Computed values

formula; symmetry; case; experiment; theory; remark; result
Cu3HfZr2; No. 123; -; -; PET-OMat-S (machine-learned potential); -; "arithmetic mean of the Voigt and Reuss shear moduli 25.03 GPa; E_VRH 70.04 GPa; C11 130.3 GPa; C12 109.1 GPa; C13 109.4 GPa; C33 128.5 GPa"
As2S7; No. 2; -; -; PET-OMAD-S+D3(BJ) (machine-learned potential); -; "arithmetic mean of the Voigt and Reuss shear moduli 14.49 GPa; E_VRH 36.48 GPa; νH 0.259"
ordered Cd0.75Hg0.25S0.75Se0.25; No. 38; -; -; Stillinger-Weber (force field); -; "arithmetic mean of the Voigt and Reuss shear moduli 34.13 GPa; E_VRH 86.24 GPa; νH 0.264; longitudinal sound velocity vl (polycrystalline) 4.286 km/s; polycrystalline shear wave velocity 2.429 km/s; θD from elastic constants 272.9 K"
NbNaS2; No. 187; -; -; r²SCAN; -; "arithmetic mean of the Voigt and Reuss shear moduli 47.99 GPa; E_VRH 120.6 GPa; C11 173.5 GPa; C12 52.77 GPa; C13 34.17 GPa"
Pd4FeMn3; No. 123; -; -; PET-OMat-S (machine-learned potential); not the ground state; "arithmetic mean of the Voigt and Reuss shear moduli 50.02 GPa; E_VRH 131.7 GPa; C11 177.6 GPa; C12 58.97 GPa; C13 112.3 GPa; C33 164.4 GPa"
Ni4CoFe; No. 12; -; -; MACE-MPA-0 (machine-learned potential); -; "arithmetic mean of the Voigt and Reuss shear moduli 94.75 GPa; E_VRH 245.2 GPa; νH 0.294; longitudinal sound velocity vl (polycrystalline) 6.113 km/s; polycrystalline shear wave velocity 3.302 km/s; θD from elastic constants 491.4 K"
Hf5Se4; No. 87; -; -; SevenNet-l3i5 (machine-learned potential); -; "arithmetic mean of the Voigt and Reuss shear moduli 35.13 GPa; E_VRH 92.09 GPa; C11 104.7 GPa; C12 66.08 GPa; C13 61.59 GPa; C33 149.6 GPa"
LuNbO4; P2/c; -; -; MACE-MPA-0 (machine-learned potential); -; "arithmetic mean of the Voigt and Reuss shear moduli 61.39 GPa; E_VRH 161.8 GPa; νH 0.318; longitudinal sound velocity vl (polycrystalline) 5.498 km/s; polycrystalline shear wave velocity 2.840 km/s; θD from elastic constants 412.7 K"
C6Al2Cl10N2Se4; No. 2; -; -; PET-MAD-S 1.6+D3(BJ) (machine-learned potential); -; "arithmetic mean of the Voigt and Reuss shear moduli 4.17 GPa; E_VRH 11.22 GPa; νH 0.345"
Sr2RhFeGe2; P-4m2; -; -; SevenNet-0 (machine-learned potential); -; "arithmetic mean of the Voigt and Reuss shear moduli 19.43 GPa; E_VRH 50.07 GPa; C11 87.65 GPa; C12 37.59 GPa; C13 26.92 GPa; C33 37.39 GPa"
Sc4Sr2BaO9; No. 166; -; -; MACE-MPA-0 (machine-learned potential); -; "arithmetic mean of the Voigt and Reuss shear moduli 50.96 GPa; E_VRH 133.9 GPa; C11 221.6 GPa; C12 76.53 GPa; C13 48.88 GPa; C33 288.7 GPa"
ZnLi2SiTe4; No. 82; -; -; PET-OMat-S+D3(BJ) (machine-learned potential); -; "arithmetic mean of the Voigt and Reuss shear moduli 12.77 GPa; E_VRH 33.96 GPa; C11 44.61 GPa; C12 24.74 GPa; C13 29.49 GPa; C33 42.11 GPa"
GeS2; No. 152; -; GeS2 (amorphous): shear modulus = 8.9 GPa, Young's modulus = 20 GPa; PET-MAD-S 1.6 (machine-learned potential); -; "arithmetic mean of the Voigt and Reuss shear moduli 13.44 GPa; E_VRH 35.29 GPa; C11 39.92 GPa; C12 27.14 GPa; C13 14.43 GPa; C33 103.2 GPa"
Pt2Co4Ir; No. 160; -; -; MACE-MPA-0 (machine-learned potential); -; "arithmetic mean of the Voigt and Reuss shear moduli 113.7 GPa; E_VRH 294.9 GPa; C11 450.0 GPa; C12 178.9 GPa; C13 137.7 GPa; C33 390.3 GPa"
Hf3CaSr2O9; No. 6; -; -; MACE-MPA-0 (machine-learned potential); -; "arithmetic mean of the Voigt and Reuss shear moduli 89.89 GPa; E_VRH 226.7 GPa; νH 0.261; longitudinal sound velocity vl (polycrystalline) 6.173 km/s; polycrystalline shear wave velocity 3.512 km/s; θD from elastic constants 487.0 K"
Al6Co5; No. 71; -; -; PET-OMat-S (machine-learned potential); -; "arithmetic mean of the Voigt and Reuss shear moduli 97.57 GPa; E_VRH 242.3 GPa; νH 0.242; longitudinal sound velocity vl (polycrystalline) 7.193 km/s; polycrystalline shear wave velocity 4.198 km/s; θD from elastic constants 598.1 K"
W2Ba3O9; No. 166; -; -; PET-OMat-S (machine-learned potential); -; "arithmetic mean of the Voigt and Reuss shear moduli 54.97 GPa; E_VRH 138.1 GPa; C11 199.5 GPa; C12 62.31 GPa; C13 50.32 GPa; C33 139.7 GPa"
SnHgLi2S2Te2; No. 5; -; -; PET-MAD-S 1.6 (machine-learned potential); -; "arithmetic mean of the Voigt and Reuss shear moduli 13.33 GPa; E_VRH 34.95 GPa; νH 0.310; longitudinal sound velocity vl (polycrystalline) 3.148 km/s; polycrystalline shear wave velocity 1.651 km/s; θD from elastic constants 181.7 K"
CrV4Ti; No. 216; -; -; PET-OMat-S (machine-learned potential); -; "arithmetic mean of the Voigt and Reuss shear moduli 37.99 GPa; E_VRH 105.6 GPa; C11 203.7 GPa; C12 136.3 GPa; C44 41.16 GPa; νH 0.389"
ordered Rb0.5NaLi1.5P; No. 166; -; -; PET-OMAD-S (machine-learned potential); -; "arithmetic mean of the Voigt and Reuss shear moduli 12.17 GPa; E_VRH 30.60 GPa; C11 30.27 GPa; C12 13.56 GPa; C13 14.47 GPa; C33 48.38 GPa"
Rh6MnTa; No. 123; -; -; SevenNet-l3i5 (machine-learned potential); -; "arithmetic mean of the Voigt and Reuss shear moduli 77.95 GPa; E_VRH 209.5 GPa; C11 359.9 GPa; C12 138.4 GPa; C13 184.0 GPa; C33 283.4 GPa"
Co4FeHf; No. 216; -; -; PET-OMat-S (machine-learned potential); -; "arithmetic mean of the Voigt and Reuss shear moduli 50.68 GPa; E_VRH 138.0 GPa; C11 224.0 GPa; C12 136.3 GPa; C44 55.83 GPa; νH 0.361"
TaCsF3; No. 194; -; -; PET-MAD-S 1.6 (machine-learned potential); -; "arithmetic mean of the Voigt and Reuss shear moduli 13.41 GPa; E_VRH 35.85 GPa; C11 38.60 GPa; C12 28.78 GPa; C13 21.38 GPa; C33 146.4 GPa"
ordered CuGaS0.5Te1.5; No. 7; P1 chemical order, 42% hetero-pairs; -; MACE-MPA-0 (machine-learned potential); -; "arithmetic mean of the Voigt and Reuss shear moduli 22.33 GPa; E_VRH 58.22 GPa; highest zone-center phonon frequency of the computed cell 268.9 cm^-1; energy relative to the ordered C2 structure 7.531 meV per atom; νH 0.304; longitudinal sound velocity vl (polycrystalline) 3.812 km/s"
Al4BN4Sb; No. 160; -; -; MACE-MPA-0 (machine-learned potential); -; "arithmetic mean of the Voigt and Reuss shear moduli 21.99 GPa; E_VRH 61.96 GPa; C11 268.2 GPa; C12 147.9 GPa; C13 42.85 GPa; C33 132.1 GPa"
ordered Mg1.5Cd0.5Hf2Ni3; No. 6; -; -; PET-OMat-S (machine-learned potential); -; "arithmetic mean of the Voigt and Reuss shear moduli 41.06 GPa; E_VRH 109.3 GPa; νH 0.331; longitudinal sound velocity vl (polycrystalline) 4.273 km/s; polycrystalline shear wave velocity 2.148 km/s; θD from elastic constants 280.7 K"
VTa4B6; No. 65; -; -; PET-MAD-S 1.6 (machine-learned potential); -; "arithmetic mean of the Voigt and Reuss shear moduli 203.8 GPa; E_VRH 479.6 GPa; νH 0.177; longitudinal sound velocity vl (polycrystalline) 6.503 km/s; polycrystalline shear wave velocity 4.074 km/s; θD from elastic constants 613.5 K"
ordered Mg0.125Zn0.875Te; No. 121; -; -; PET-OMAD-S (machine-learned potential); -; "arithmetic mean of the Voigt and Reuss shear moduli 21.24 GPa; E_VRH 55.30 GPa; C11 64.51 GPa; C12 37.16 GPa; C13 37.58 GPa; C33 65.01 GPa"
Pb3NiBa; No. 107; at the lattice parameters of BaPdPb3; -; PET-OMat-S (machine-learned potential); -; "arithmetic mean of the Voigt and Reuss shear moduli 15.39 GPa; E_VRH 40.12 GPa; C11 55.40 GPa; C12 29.99 GPa; C13 20.83 GPa; C33 53.44 GPa"
SnGaLaCa; No. 38; -; -; PET-OMat-S (machine-learned potential); -; "arithmetic mean of the Voigt and Reuss shear moduli 23.39 GPa; E_VRH 59.90 GPa; νH 0.281; longitudinal sound velocity vl (polycrystalline) 3.867 km/s; polycrystalline shear wave velocity 2.136 km/s; θD from elastic constants 228.7 K"
ordered Cd0.25Zn0.5Hg0.25Te; No. 82; -; -; PET-MAD-S 1.6 (machine-learned potential); -; "arithmetic mean of the Voigt and Reuss shear moduli 17.71 GPa; E_VRH 46.68 GPa; C11 58.27 GPa; C12 35.80 GPa; C13 35.19 GPa; C33 55.80 GPa"
AlAgGeSe4; No. 82; -; -; PET-OMAD-S (machine-learned potential); -; "arithmetic mean of the Voigt and Reuss shear moduli 19.89 GPa; E_VRH 50.27 GPa; C11 50.56 GPa; C12 23.85 GPa; C13 28.78 GPa; C33 56.51 GPa"